Calculated properties

compound, system, method, remark, result
amorphous SiCN:H with a hydrogen content of 39 at.% (simulation cell Si36N22C28H54), "reaction Si-H + HBr → Si-Br + H2 of one molecule with one Si-H bond, at one 1.5 Å bond picked for a low transition state, with the attacked Si bonded to 1 H, 1 N and 2 C, and the leaving H to 1 Si, with the molecule beside it, before it reacts", r2SCAN+rVV10, the glass is a bond-switching model, distance from the attacked Si to the leaving H 1.53 Å; distance from the attacked Si to the molecule's Br 3.79 Å; distance from the molecule's Br to the transferred H 1.48 Å; distance from the leaving H to the transferred H 1.36 Å
hydrogenated amorphous SiC with 42 atomic percent hydrogen (simulated as Si40C44H60), "reaction Si-H + H2O → Si-OH + H2 of one molecule with one Si-H bond, at one 1.48 Å bond picked as typical, with the attacked Si bonded to H at 1.48, C at 1.85, C at 1.87 and C at 1.89 Å, and the leaving H to 1 Si, with the molecule beside it, before it reacts", r2SCAN+rVV10, the glass is a bond-switching model, distance from the attacked Si to the leaving H 1.48 Å; distance from the attacked Si to the molecule's O 5.40 Å; distance from the molecule's O to the transferred H 0.97 Å; distance from the leaving H to the transferred H 4.02 Å